{"formula": "c-In₂O₃", "case": "Si_In center, In site with S₆ symmetry, charge state +1, free-carrier scattering neglected, defect concentration 1 × 10²⁰ cm⁻³", "xc": "PBEsol (partly with r2SCAN force constants) + T-matrix and Boltzmann transport", "remark": "the same calculation in r2SCAN missed its lab check on dopants that give free carriers; the defect's scattering is probably a little low", "defect contribution to the mean phonon scattering rate at 0.5 THz [ns⁻¹]": 0.019, "defect contribution to the mean phonon scattering rate at 1 THz [ns⁻¹]": 0.30, "defect contribution to the mean phonon scattering rate at 1.5 THz [ns⁻¹]": 1.6, "defect contribution to the mean phonon scattering rate at 2 THz [ns⁻¹]": 5.5, "defect contribution to the mean phonon scattering rate at 3 THz [ns⁻¹]": 35, "defect contribution to the mean phonon scattering rate at 4 THz [ns⁻¹]": 60}
{"formula": "free pair of neutral germanium and tin atoms", "case": "lowest electronic state obtained, classical binary collision, repulsive part of the potential only, energy in the centre-of-mass frame", "xc": "scalar-relativistic LDA", "remark": "not checked against measurements", "cross section for momentum transfer at an energy of 100 eV [Å²]": 4.44, "cross section for momentum transfer at an energy of 300 eV [Å²]": 2.89, "cross section for momentum transfer at an energy of 1000 eV [Å²]": 1.63, "cross section for momentum transfer at an energy of 3000 eV [Å²]": 0.854}
{"formula": "CH₃C adlayer on the Ni(111) surface", "case": "surface cell area 0.85 nm²", "xc": "r2SCAN+rVV10//rev-vdW-DF2", "remark": "not checked against measurements; a forced packing, past saturation", "integral formation energy per adsorbate at 11.8 nm⁻², CH₄(g)/H₂(g) references [eV]": 2.45, "integral formation energy per adsorbate at 13.0 nm⁻², CH₄(g)/H₂(g) references [eV]": 3.02}
{"formula": "C dangling bond back-bonded to three Si atoms near the SiO₂/4H-SiC(11̄00) interface", "case": "Δz = 1.4 Å into 4H-SiC from interface 2", "xc": "DFT (r2SCAN)", "remark": "one site in one model; shallow levels aren't counted", "favored charge state with the Fermi energy at the 4H-SiC VBM [e]": 0.00, "stable charge state at the CBM of 4H-SiC [e]": -1}
{"formula": "ZrSiO₄", "sg": "I4₁/amd", "case": "V_Zr center, q = -3, S = 1/2, approximate Cs symmetry", "xc": "hybrid DFT (HSE06)", "remark": "this charge is never the stable one; the state is in doubt", "summed spin population Σρ(O) [electrons]": 1.02, "summed spin population Σρ(Si) [electrons]": -0.01, "summed spin population Σρ(Zr) [electrons]": -0.01}
{"formula": "diamond cubic Si", "sg": "Fd3̄m", "case": "(V_Si + Oᵢ) complex, charge +1, spin 1/2, about C2v symmetry, nucleus: Si with 4 Si at 2.36 to 2.37 Å, 5.76 Å from the atom with the most spin, mean of 2 alike", "xc": "hybrid DFT (HSE06)", "remark": "the isotropic part lacks core polarization", "smallest-magnitude principal value of the ²⁹Si hyperfine tensor [MHz]": -8.89, "middle principal silicon-29 HFC value by magnitude [MHz]": -10.1, "silicon-29 hyperfine interaction along the principal axis of strongest coupling [MHz]": -11.3}
{"formula": "bcc W(110) / L12 Al3Sc(111) junction", "case": "bottom → top, 12:3 surface cells, ε_max = 2.6%, close-packed rows ∥", "xc": "DFT (r2SCAN)", "remark": "an idealized interface", "net charge per unit area of the bottom W from Bader analysis [e/nm²]": -7.3, "net charge per unit area of the upper Al₃Sc from Bader analysis [e/nm²]": 7.3}
{"formula": "indium zinc oxide (amorphous, 1 In per 1 Zn)", "case": "O atom (bonded to 1 In and 3 Zn; 2.77 Å from the defect) at an O vacancy (charge +2; the missing O was bonded to 1 In and 3 Zn; nearest metals Zn at 2.0 Å, Zn at 2.2 Å, Zn at 2.5 Å, In at 2.6 Å and Zn at 3.4 Å)", "xc": "DFT (r2SCAN)", "remark": "not checked against measurements; a learned potential made the glass; without the cell's charged background, about 0.2 eV higher per unit of positive charge; with the core hole its sign may differ", "initial-state chemical shift of the O 1s binding energy from its mean in the defect-free film [eV]": 0.12, "initial-state O 1s core-level binding energy shift relative to the same atom in the defect-free structure [eV]": 0.28}
{"formula": "gaseous [BMe2(SMe)]2", "xc": "PBE0-D3(BJ)", "B-C bond length (central atom to ligand) [angstrom]": 1.590, "B-S bond length (central atom to ligand) [angstrom]": 1.995, "intrinsic atomic orbital (IAO) charge of the central B atom [e]": 0.03, "Bader charge of the central B atom [e]": 1.81, "d(M···M), M = central atom [angstrom]": 2.665}
{"formula": "reaction MoCp2Cl* → MoCpCl* + (Cp)* on Mo(110)", "xc": "RPBE//rev-vdW-DF2", "remark": "further bonds break past the saddle; the top lies below the separated reactants or products", "transition-state energy relative to the adsorbed reactant [eV]": -0.01}
{"formula": "KNi₂In₉", "sg": "P6/mmm", "case": "r2SCAN lattice parameters and atomic positions", "xc": "DFT (r2SCAN)", "product of bulk resistivity and electron mean free path for current along a, with constant mean free path [×10⁻¹⁶ Ω m²]": 27.7, "product of bulk resistivity and electron mean free path for current along c, with constant mean free path [×10⁻¹⁶ Ω m²]": 17.2, "product of bulk resistivity and electron mean free path ρ0λ (constant λ, conductivity averaged over directions) [×10⁻¹⁶ Ω m²]": 23.0}
{"formula": "free pair of neutral yttrium and ruthenium atoms", "case": "head-on approach along the lowest potential curve found, at the stated c.m. energy", "xc": "scalar-relativistic LDA", "remark": "not checked against measurements", "distance of closest approach at 1 eV [angstrom]": 1.589, "distance of closest approach at 3 eV [angstrom]": 1.553, "distance of closest approach at 10 eV [angstrom]": 1.464, "distance of closest approach at 30 eV [angstrom]": 1.320, "distance of closest approach at 100 eV [angstrom]": 1.109, "distance of closest approach at 300 eV [angstrom]": 0.900}
{"formula": "cubic GaAs", "case": "Nᵢ center, charge +1, atom: Ga with 1 N at 1.87 Å and 2 As at 2.35 to 2.36 Å, 1.9 Å from the defect", "xc": "PBEsol ΔSCF on r2SCAN geometries", "remark": "such values missed their lab check, which had only other elements; one k-point can split like atoms by about 0.3 eV", "Ga 2p core-level shift relative to the perfect crystal [eV]": 0.48}
{"formula": "CoSi₂(111) (bare, Si-Co-Si termination)", "case": "O atom (in CO; bonded to C) of reacted Co(CO)3(NO) (split into C2CoNO3 (on Co and Si) and CO (on Co)), surface coverage 0.91 nm⁻²", "xc": "r2SCAN on r2SCAN+rVV10 geometries", "remark": "other products may be lower", "Bader charge on O in the ground state [e]": -1.15, "Bader charge on O in the core-hole state, including the charge of the hole [e]": -0.72, "Bader electron gain ΔN of the adsorbate in response to core ionization (overestimates the transferred charge)": 0.97}
{"formula": "amorphous AlOF", "case": "reaction AlI2* + F* + SiI4(g) → AlI3* + SiFI3(g) at a top Al atom (originally bonded to 4 F and 2 O), in a rebuilt form of the surface, 1.39 nm² cell", "xc": "HSE06-D3(BJ)//r2SCAN+rVV10", "remark": "not checked against measurements; a state may be metastable; one site of one small amorphous model", "ligand uptake energy (negative = exothermic) [eV]": 0.89}
{"formula": "HfZrO₄", "sg": "Pc", "case": "V_Zr center, polar orthorhombic phase, Hf and Zr in alternate (001) planes, charge -3, spin 1/2, about C1 symmetry, nucleus: Zr with 7 O at 2.03 to 2.28 Å, 3.2 Å from the atom with the most spin", "xc": "PBEsol on HSE06 geometries", "remark": "this charge is never the stable one", "⁹¹Zr quadrupole coupling constant CQ [MHz]": -20.3, "spin-up minus spin-down electron count in the atom's Voronoi cell [electrons]": -0.003}
{"formula": "shorted metal-ferroelectric-metal structure of Pca2_1 Hf₀.₅Zr₀.₅O₂(001) with B-terminated TiB₂(0001) as top and bottom electrodes", "case": "tFE = 8 cation layers, ordered alloy, TiB₂ (AlB₂ type) strained to match the FE, single domain, abrupt electrode/FE interfaces, P = 0 for cubic fluorite", "xc": "r2SCAN+rVV10", "remark": "not checked against measurements", "P⊥ (E = 0, mid-film structure, vs. cubic fluorite) [μC/cm²]": 65.8, "electric displacement at the centre of the film [μC/cm²]": 67.4, "out-of-plane lattice strain in the center of the film relative to bulk under the same in-plane strain [%]": -0.8, "mean out-of-plane polar cation–anion off-centring in the bulk material [angstrom]": 0.29}
{"formula": "monoclinic HfO2", "sg": "P21/c", "case": "S on O's site, on the O site with 3 Hf neighbours at a mean 2.08 Å, net spin 1 μB at charge +1 and 0 μB at charge 0", "xc": "HISS", "remark": "it has rearranged away from the named sites; one charge is never the lowest (negative U); the host also self-traps holes; such barriers missed their lab check, and real ones can be far lower", "height of the crossing point above the initial-state minimum in the configuration coordinate diagram, hole capture at q = 0 [eV]": 0.35, "Marcus barrier for hole capture in charge state 0 [eV]": 0.08}
{"formula": "aqueous-phase scission of the silicon–germanium bond in SiH(GeH₃)F-GeH₃ (a molecular model for SiGe) by HF", "case": "extra explicit waters: 3, etchant: 1 M, mechanism: associative", "xc": "ωB97M-V/SMD//B3LYP-D4", "remark": "this method missed its lab check", "electronic energy of the reactant complex relative to the isolated reactants [kJ/mol]": -27.9, "electronic energy of the first saddle point (Si–F bond making with H transfer) relative to the separated-reactant asymptote [kJ/mol]": -19.4, "electronic energy of intermediate 1 (adduct) referenced to the infinitely separated reactants [kJ/mol]": -29.3, "ΔE(TS2, Si–Ge cleavage) relative to separated reactants [kJ/mol]": 20.2, "electronic energy of the second intermediate (bond cleaved, new group on the central atom) relative to the separated reactants [kJ/mol]": 13.9, "relative electronic energy of TS3 (H transfer, separated reactants set to zero) [kJ/mol]": 27.7}
{"formula": "a-InGaZnO (In:Ga:Zn = 2:1:1)", "case": "In atom (bonded to 5 O; 3.36 Å from the defect) at interstitial H (charge +1; as a hydroxyl; nearest metals Ga at 2.3 Å, Zn at 2.5 Å, In at 2.7 Å, Ga at 2.7 Å and Zn at 2.8 Å)", "xc": "DFT (r2SCAN)", "remark": "such values missed their lab check, which had only other elements; a learned potential made the glass", "quadrupole coupling constant C_Q of ¹¹⁵In [MHz]": 92, "quadrupole asymmetry parameter η": 0.85}
{"formula": "gas-phase reaction SbH2(NEt2) → SbH + HNEt2", "xc": "ωB97M-V//PBE0-D3(BJ)", "remark": "not checked against measurements", "heat of reaction at 298 K (ΔH, negative if exothermic) [kJ/mol]": 65.7, "ΔrG (298 K, 1 bar) [kJ/mol]": 22, "ΔrG (500 K, 1 bar) [kJ/mol]": -8, "ΔrG (700 K, 1 bar) [kJ/mol]": -37}
{"formula": "α-cristobalite SiO2(101) with 4.9 single silanols per nm²", "case": "etch step (*O)SiF3 + MeOH(g) → *OH + SiF3(OCH3)(g) (MeOH breaking the last Si-O back bond; once the site has reacted with 2 HF), 1.63 nm² cell", "xc": "HSE06-D3(BJ)//r2SCAN+rVV10 with a ωB97M-V cluster correction", "remark": "r2SCAN+rVV10 missed its lab check on barriers; a higher saddle may lie on the way; the saddle covers only a later part of the step; the saddle covers only part of the step", "reverse activation barrier with respect to the adsorbed final state [eV]": 0.95}
{"formula": "polar orthorhombic (Pca21) ZrO2 with Ta on 3.12% of the cation sites and N on 1.56% of the anion sites", "case": "stress-free, one quasi-random Zr31TaO63N cell", "xc": "DFT-PBEsol", "average clamped static dielectric constant": 26.7, "static dielectric constant along the long a axis at fixed strain": 22.8, "low-frequency dielectric constant along [010], clamped cell": 29.2, "static dielectric constant parallel to the polarization axis c at constant strain": 28.1}
{"formula": "H-covered 4H-SiC(0001) with bilayer steps", "case": "reaction CH3(g) + H* → CH4(g) (abstraction by a radical) at a surface C atom at a step's edge, 2.62 nm² cell", "xc": "r2SCAN+rVV10", "transition-state interatomic distance of the C–H bond made in the reaction [angstrom]": 1.41, "d(C–H) at the TS (bond cleaved) [angstrom]": 1.32, "lower-bound estimate of the transition structure's imaginary frequency [cm⁻¹]": 1544}